PtCoLa2N (P4/mmm)
functional: r²SCAN
formation energy from the elements: -0.99 eV per atom

rutile-type VF2
functional: HSE
max. abs. magnetic moment per V atom (within atomic spheres): 2.28 μB

Al3WY3Ge2 (P-62m)
functional: r²SCAN
volume per atom: 20.4 Å³ per atom

TbNaSe2 (R-3m)
functional: r2SCAN+rVV10
B/G: 1.49
P-wave velocity VP: 3.88 km s⁻¹
transverse sound velocity: 2.31 km s⁻¹
mean sound velocity vm: 2.56 km s⁻¹
T_Debye: 259 K
κ_min: 0.55 W m-1 K-1

PrUO4 (R-3m)
functional: r2SCAN+U
me* in the ab plane: 11 mₑ

BaCaRhIn2 (P4/mmm)
functional: r²SCAN
computed Eg: 0.00 eV

Al12RuMn (Amm2)
functional: r²SCAN
plasma frequency ωp: 2.68 eV
rms electron group velocity at EF: 4.23 ×10⁵ m/s
electrical resistivity times electron MFP: 31.4 ×10⁻¹⁶ Ω m²
minimum unscreened plasma frequency: 2.01 eV
ωp,max: 3.29 eV
figure of merit ρλ along the optimal transport axis: 23.2 ×10⁻¹⁶ Ω m²

Na2MnGaS4 (I-4)
functional: r²SCAN
electron band mass: 19.00 mₑ